Simulation summary

With DFT (PBEsol), we obtain for blue gold (In2Au) a density of states within about 0.2 eV of the Fermi level of 0.347 states/eV per atom, a mean Fermi velocity of 11.43 10⁵ m/s, a shear modulus (Hill average) of 22.49 GPa, a Young's modulus (Hill average) of 61.17 GPa, an elastic constant C11 of 97.22 GPa and an elastic constant C12 of 60.48 GPa.

With DFT (PBE), we obtain for FeVSi2 (space group P21) a density of states within about 0.2 eV of the Fermi level of 0.820 states/eV per atom.

Calculations on Nb (space group Im-3m, No. 229) (+2% biaxial strain parallel to (001)) with DFT (PBE) yield a density of states within about 0.2 eV of the Fermi level of 1.578 states/eV per atom, a mean Fermi velocity of 5.267 10⁵ m/s and a mean in-plane stress, positive in tension of 3.890 GPa.

With DFT (PBE), we obtain for Si5C3 (space group Cm, No. 8) (-2.4% biaxial strain parallel to (001)) a density of states within about 0.2 eV of the Fermi level of 0.114 states/eV per atom.

With DFT (PBE), we obtain for NiPtCo2 (space group Cmmm, No. 65) (-2.25% [001] uniaxial strain) a density of states within about 0.2 eV of the Fermi level of 1.014 states/eV per atom, a mean Fermi velocity of 3.413 10⁵ m/s, a spin polarisation near the Fermi level of -65.23 % and a largest spin moment on one atom of 1.722 μB.

With DFT (PBE), we obtain for Be2LiSiGe (space group P4/nmm, No. 129) (-1.5% biaxial strain parallel to (001)) (remark: doubtful) a density of states within about 0.2 eV of the Fermi level of 0.204 states/eV per atom.

Calculations on tetragonal perovskite RuSrO3 (space group I4/mcm, No. 140) with MS2 yield a density of states within about 0.2 eV of the Fermi level of 0.266 states/eV per atom, a spin polarisation near the Fermi level of -76.47 % and a largest spin moment on one atom of 1.358 μB. Experimentally, RuSrO3 (perovskite, Pnma) has an ordered moment of 1.4 μB (for Ru, neutron diffraction).

With DFT (r2SCAN), we obtain for MoZr3N4 (space group Cmmm, No. 65) (+1.5% [010] uniaxial strain) a density of states within about 0.2 eV of the Fermi level of 0.275 states/eV per atom.